SiC (space group P63mc), interstitial B at the C core of the basal 30° Shockley partial, 4H polytype, Burgers vector 1/3⟨1-100⟩, line along ⟨11-20⟩, glide plane (0001), core structure: glide set, with its core atoms paired along the line, one defect per 12.3 Å of line | r2SCAN (remark: not checked against measurements) | ε(+1/-1) − E_VBM,bulk at the core 1.66 eV | bulk defect level (+3/+2) above Ev 0.56 eV | bulk defect level (+2/+1) above Ev 1.12 eV | bulk defect level (+1/-1) above Ev 2.16 eV